Computed values

r2SCAN+rVV10 predicts that Re(0001) on LiNbO3(11−20) (lithium niobate structure) has an interfacial distance of 1.29 Å.